* hydroxyl-terminated α-Al2O3(0001) at a bridging OH coverage of 15.3 nm⁻², C atom (in C8H10O2Ru; bonded to 3 C and Ru; one of 2 alike) of the adsorbed product of the step Ru(dmbd)(CO)3 → Ru(dmbd)(CO)2* + CO (dmbd = 2,3-dimethylbutadiene), 0.73 nm⁻² coverage: HSE06 ΔSCF on r2SCAN+rVV10 geometries (remark: not checked against measurements; the product may have lower forms) core-level C 1s binding-energy shift (relative to C bonded to 3 C and Ru in gaseous Ru(dmbd)(CO)3) -1.15 eV
* Si(111), with one Cl on each top Si atom, after replacing 7.8 Cl per nm² by F, reaction Cl(surface) + 1/2 F2(g) → F(surface) + 1/2 Cl2(g), 1.15 nm² cell: RPBE//r2SCAN+rVV10 (remark: r2SCAN+rVV10 missed its lab check on metals) mean differential reaction energy over the range from zero to this coverage -2.06 eV
* CCCH2CH(O)CC adsorbed on W(110): RPBE//rev-vdW-DF2 (remark: the same calculation in rev-vdW-DF2 missed its lab check) formation energy relative to CH4(g), H2O(g) and H2(g) 6.16 eV
* I + Au system (two neutral atoms in free space), pair potential normalized to the Coulomb repulsion of the bare nuclei, lowest electronic state obtained: scalar-relativistic r2SCAN (remark: not checked against measurements) screening function at r = 0.4 Å 0.0591, screening function at r = 0.45 Å 0.0465, screening function at r = 0.5 Å 0.0374, screening function at r = 0.6 Å 0.0252, screening function at r = 0.7 Å 0.0170, screening function at r = 0.8 Å 0.0117
* substrate-free SnO2 film (tetragonal rutile, P42/mnm) with (101) orientation and 6 layers of cations, adsorbate density 1 NH3/27 Å² on each face: r2SCAN+rVV10 (remark: not checked against measurements; sensitive to the arrangement of H; the k-mesh can miss a band edge) EA (bulk band edge, mean of both faces) 3.54 eV
* non-crystalline In–Ga–Zn oxide with [In]:[Ga]:[Zn] = 2:1:1, O atom (of a hydroxyl; neighbours In at 2.17 Å (which has 6 O), In at 2.25 Å (6 O), In at 2.29 Å (6 O); H at 0.967 Å; 0.97 Å from the defect) at interstitial H (charge +1; as a hydroxyl; nearest metals In at 2.7 Å, In at 2.7 Å, In at 2.8 Å, In at 3.2 Å and Ga at 3.4 Å): LAK with a full core hole on r2SCAN geometries (remark: such values missed their lab check; a learned potential made the glass) O K-edge XAS onset shift vs. the same atom in the defect-free structure 2.08 eV, O K-edge XAS centroid shift vs. the same atom in the defect-free structure 1.17 eV
* clean RuAl(110), surface Ru atom (bonded to 6 Al and 4 Ru, and to 2 Cl of the adsorbate; 0.2 Å above the adsorbate-free surface's top heavy atom) beside reacted SOCl2 (split into OS (on Al and Ru) and 2 × Cl (on Al and Ru)), 1.00 nm⁻² coverage: PBEsol ΔSCF on r2SCAN+rVV10 geometries (remark: its lab check passed, but had no case like this; its calibration, in a metal, may not carry over; other products may be lower) binding energy of the Ru 3d5/2 photoemission line (zero at the Fermi level, calibrated using one measured line) 278.85 eV
* the reaction PF2O* → PFO* + F* on Ru(0001): harmonic transition-state theory on optB88-vdW//rev-vdW-DF2 (remark: the same calculation in rev-vdW-DF2 missed its lab check on barriers) log₁₀ of the forward rate constant kf (s⁻¹) at 200 °C 4.4, log₁₀ of the forward rate constant kf (s⁻¹) at 300 °C 5.9, log₁₀ of the forward rate constant kf (s⁻¹) at 400 °C 7.0, base-10 logarithm of the per-site reverse rate constant in s⁻¹ at 300 °C and unit coverages 6.9
* a-Si3N4 with an areal density of 4.3 per nm² for NH2 and 4.3 per nm² for NH, H2 adsorbed on a full inhibitor layer of 1,2,4-triazole (bound by triazole + NH2* → C2H2N3* + NH3; 3.4 per nm²), in-plane cell area 1.16 nm², pressure of the gas 10 Pa: transition-state theory on rev-vdW-DF2//r2SCAN+rVV10 (remark: r2SCAN+rVV10 missed its lab check on layers' densities and losses; one patch of a glass that a learned potential made; the slab has a lower form) lg θeq for molecular adsorption at 250 °C, with no reactions considered -8.3
* InGaZnO4 quenched into the amorphous state at 270 K ps⁻¹, O atom (bonded to 2 Ga and 1 Zn; 3.68 Å from the defect) at an O vacancy (charge +2; the missing O was bonded to 2 Ga and 1 Zn; nearest metals Ga at 2.1 Å, Ga at 2.7 Å, Zn at 2.7 Å, Ga at 3.4 Å and Zn at 3.9 Å): HSE06 on r2SCAN geometries (remark: such values missed their lab check; a learned potential made the glass) ¹⁷O quadrupole coupling C_Q (eQV_zz/h) 4.59 MHz
* Hf(NEtMe)4 adsorbed on amorphous SiO2 with 4.1 Si-CH3 per nm², adsorbed without dissociation, 0.69/nm²: ωB97M-V//r2SCAN+rVV10 (remark: not checked against measurements; one small patch, and a learned potential made the glass) adsorption energy, negative when adsorption is favourable -1.04 eV
* cubic diamond (C), substitutional cadmium impurity, ground-state configuration in each charge state: HSE06 (0/+) charge transition level above the VBM 1.60 eV, pressure coefficient of the (+1/0) charge transition level with respect to the valence band edge 2 meV/GPa, pressure coefficient of the (+1/0) transition level relative to the conduction band, as depth below the CBM 4 meV/GPa
* SrTiO3 crystallized in a perovskite lattice, (001) film clamped to the lattice of BaSnO3, space group Ima2, pseudocubic axes a ≤ b: PBEsol (remark: the same calculation in PBEsol on the r2SCAN+rVV10 structure missed its lab check) electronic contribution to the permittivity along a 4.98, ε∞ (E ∥ b) 4.98, high-frequency dielectric constant along c 5.45
* surface reaction CH2OH(a) → CHOH(a) + H(a) on the Si termination of hexagonal MoSi2(10-11): harmonic transition-state theory on optB88-vdW//rev-vdW-DF2 (remark: the same calculation in rev-vdW-DF2 missed its lab check on barriers) base-10 logarithm of the per-site reverse rate constant in s⁻¹ at 300 °C and unit coverages 5.5
* gaseous Sb(OH), name: hydroxoantimony: CCSD(T)//ωB97X-D3(BJ) (remark: not checked against measurements) vertical ionisation energy (VIE) 8.04 eV, adiabatic ionization energy 7.97 eV, VEA 0.95 eV, electron affinity (adiabatic) 1.06 eV, VDE (anion) 1.11 eV
* a shorted capacitor of polar (Pca21) Hf0.5Zr0.5O2 (001) between Ti-ended TiN(111) electrodes, 8 cation planes thick, ordered alloy, rock-salt TiN strained to fit the film, abrupt single-domain model, polarization counted from cubic fluorite, with 1 O added for each outermost cation at its top interface, polarized toward the top interface, at the interface that the polarization points toward: r2SCAN+rVV10 (remark: not checked against measurements; the film reconstructed here) density of atomic contacts across the interface between film-side Hf and electrode-side Ti 12.6 per nm², minimum Hf(film)–Ti(electrode) interatomic distance d_min 2.89 Å, mean contact distance d(Hf_film–Ti_electrode) 3.39 Å
* short-circuited W(110)/Hf0.5Zr0.5O2(001)/W(110) capacitor with a polar Pca2_1 film, 8 cation planes thick, ordered alloy, bcc W strained to fit the film, abrupt single-domain model, polarization counted from cubic fluorite, with 1/2 H added for each outermost cation at its top interface, at the bottom electrode: RPBE on r2SCAN+rVV10 geometries (remark: the same calculation in r2SCAN+rVV10 missed its lab check; includes any change in the interface's bonding) change in electron barrier height on polarisation reversal (pointing away from the electrode minus towards it) -0.29 eV
* a-In-Ga-Zn-O (In:Ga:Zn = 2:2:1) containing an F_i defect, site where it relaxes to a fluoride ion in the -1 charge state, F coordinated to two In (2.20, 2.28 Å) and one Zn (2.29 Å), Fermi level at the CBM, referenced to ½F2: HSE06 (remark: a learned potential made the glass; not checked against measurements; one site in one model) formation energy in charge state -1 -2.91 eV
* Si-N bond breaking by H2O (aqueous, Si3N4 cluster model Si(NH2)3-NHSi(NH2)3), 3 additional explicit water molecules, pure water, associative mechanism: ωB97M-V/C-PCM//B3LYP-D4 (remark: this method missed its lab check; ωB97M-V's Si-N barriers are far below those from measured etch rates) ΔG‡(25 °C, largest rise from reactants or any earlier minimum) 76.1 kJ mol⁻¹, log10(k_Eyring/s⁻¹) per bond at 25 °C in pure water -0.5
* isolated Nb adatom on C40-type NbSi2(10-10) with Si termination, terminating atoms displaced, lowest energy found at the periodicity of the truncated bulk: r2SCAN + transition-state theory with r2SCAN vibrations (remark: this method missed its lab check on pure metals' adatoms; its lowest form is Nb on Si's site plus Si adatom; a lower path may exist; may not be converged with the cell's size; uses lower magnetic states in which it wasn't relaxed) log10[Dd (cm²/s)] along [010] at T = 300 °C -16.6, decimal logarithm of the thickness-weighted surface mass diffusivity δD in cm³/s at 100 °C, [010] direction, in the stoichiometric crystal -52.8, decimal logarithm of the thickness-weighted surface mass diffusivity δD in cm³/s at 300 °C, [010] direction, in the stoichiometric crystal -37.6, decimal logarithm of the thickness-weighted surface mass diffusivity δD in cm³/s at 400 °C, [010] direction, in the stoichiometric crystal -33.4
* non-crystalline In–Ga–Zn oxide with [In]:[Ga]:[Zn] = 3:1:2, O atom (neighbours Ga at 1.90 Å (which has 4 O), Zn at 2.03 Å (4 O), Zn at 2.05 Å (4 O), In at 2.32 Å (5 O)), no defects, quench #3, broadening = 1 eV, energy calibrated to expt. ZnO peak: r2SCAN with half a core hole (remark: not checked against measurements; a learned potential made the glass) O K-edge XAS peak cross-section (1st of 2 peaks) 1.14 Mb, O K-edge XAS peak cross-section (peak 2 of 2) 1.31 Mb
* adsorbate-free GaN(10-10) with one In incorporated in the top layer at the closest like site not bonded to the reaction center, reaction Ga(CH3)3(g) → Ga(CH3)2* + CH3* (dissociative adsorption; Ga(CH3)2 goes to the N atom and CH3 to the Ga atom) at two bonded surface atoms (bare Ga and bare N), A = 1.32 nm² per surface cell: transition-state theory on r2SCAN+rVV10 (remark: this method missed its lab check on barriers) log10 k (s⁻¹) for barrier crossing from the adsorbed state, 700 °C 12.4, log10 k (s⁻¹) for barrier crossing from the adsorbed state, 900 °C 12.4, log10 k (s⁻¹) for barrier crossing from the adsorbed state, 1100 °C 12.5
* interstitial Fe inside the layer in free-standing monolayer 2H-WSe2: rev-vdW-DF2 (remark: the same atoms are lower as another defect; such values missed their lab check) (+/2+) charge transition level above the VBM -0.58 eV, (+/2+) charge transition level below the CBM 2.18 eV, (+2/+1) charge transition level relative to the vacuum level -5.89 eV, (0/+) charge transition level above the VBM 0.45 eV, donor ionization energy (0/+) 1.15 eV, (+1/0) charge transition level relative to the vacuum level -4.87 eV
* M-phase (P21/c) HfO2 (-101) film with 8 layers of metal ions and vacuum on both sides, adsorbate density 1 NH3/35 Å² on each face: r2SCAN+rVV10 (remark: not checked against measurements) surface energy per unit area (mean of both faces, relative to the crystal and free NH3 at 0 K) 1.21 J/m2, relative energy (references: bulk monoclinic P21/c and free NH3, 0 K) 326.9 meV per cation, E_ads per NH3 on the clean slab (negative if exothermic) -1.391 eV
* ZnO, O vacancy, q = +2, n_def = 1 × 10²⁰ cm⁻³, no scattering by free carriers: HSE06 (partly with r2SCAN force constants) + T-matrix and Boltzmann transport (remark: the same calculation in r2SCAN missed its lab check on dopants that give free carriers; the defect's scattering is probably a little low; a lower structure may have been missed; this charge state may not be the stable one) 300 K lattice thermal conductivity k⊥c 31.0 W m-1 K-1, c-axis lattice thermal conductivity κL at 300 K 31.8 W m-1 K-1
* gas-phase dissociative electron attachment e⁻ + AsH2(OiPr) → AsH(OiPr) + H⁻: r2SCAN-D4//ωB97X-D3(BJ) (remark: not checked against measurements) 0 K thermochemical limit for the reaction 2.15 eV
* bare C54-TiSi2(001), surface Si atom (bonded to H, Si and 4 Ti; level with the adsorbate-free surface's top heavy atom) beside reacted H2S (split into SH (on Si and Ti) and H (on Si and Ti)), coverage 0.64 per nm²: PBEsol ΔSCF on r2SCAN+rVV10 geometries (remark: its lab check passed, but had no case like this; the thin slab distorts; the surface is metastable, as it has a lower form; other products may be lower) binding energy of the Si 2p3/2 photoemission line (zero at the Fermi level, calibrated using one measured line) 99.65 eV, silicon 2p3/2 core-electron binding energy shift (ΔCEBE) from the same level in the substrate 0.50 eV
* amorphous In2O3 (a-In2O3), O atom (bonded to 4 In; 3.01 Å from the defect) at an O vacancy holding one H (charge -1; as H on metal; the missing O was bonded to 3 In; nearest metals In at 1.4 Å, In at 1.9 Å, In at 2.3 Å, In at 3.1 Å and In at 3.8 Å): LAK on r2SCAN geometries (remark: such values missed their lab check; a learned potential made the glass; metals trap two of the electrons, and in HSE06 such forms are almost never as stable as charge +1) ¹⁷O quadrupole coupling C_Q (eQV_zz/h) -1.02 MHz
* gaseous GaBr2I, name: dibromoiodogallium: binary-encounter-Bethe (BEB) theory on Hartree-Fock orbitals with an ωB97M-V threshold (remark: not checked against measurements) total ionization cross section at an incident electron energy of 12 eV 0.674 Å², total ionization cross section at an incident electron energy of 15 eV 3.31 Å², total ionization cross section at an incident electron energy of 20 eV 7.34 Å², total ionization cross section at an incident electron energy of 30 eV 11.9 Å², total ionization cross section at an incident electron energy of 50 eV 14.8 Å², total ionization cross section at an incident electron energy of 70 eV 15.0 Å²
* BaCuP in P63/mmc, no. 194, crystal structure from r2SCAN: PBEsol + Boltzmann transport with a constant mean free path (remark: the same calculation in r2SCAN missed its lab check; the mean Hall coefficient's sign depends on the scattering that is assumed; so anisotropic that a polycrystal's value can lie far from the mean) ordinary RH at 295 K (H ∥ a, low-field limit, negative if electron-like) -25.6 ×10⁻¹⁰ m³/C, ordinary part of the weak-field Hall coefficient at 295 K for H//c (RH < 0 if electron-like) 17.2 ×10⁻¹⁰ m³/C, ordinary ⟨RH⟩ (295 K, B → 0, orientation average) -11.3 ×10⁻¹⁰ m³/C
* Si-C bond breaking by acid hydrolysis (H3O⁺, aqueous) in the SiF3-CH3 cluster model of a low-dielectric-constant organosilicate, 1 further explicit water, etchant at 1 mol/L, associative path: r2SCAN-D4/SMD//B3LYP-D4 (remark: this method missed its lab check; no saddle was found, so a constrained structure stands in for it; in ωB97M-V/SMD it lies below a neighboring minimum, so is no barrier from that side; with so few waters the separated reactants lie too high, so the etchant seems too reactive) Gibbs free energy of the first transition state (Si-O bond formation) relative to the separated reactants at 25 °C 81.7 kJ mol⁻¹
* monolayer MoS2 with 5.7 × 10¹⁴ cm⁻² of adsorbed fluorine, removal of one surface atom as SF4(g), surface area of 1.40 nm² per cell: r2SCAN+rVV10 (remark: not checked against measurements; a rebuilt layer, which a real surface needn't reach; an upper bound; its electronic state is in doubt) energy cost of removal at the easiest site found, with any ligands abstracted from the surface 1.92 eV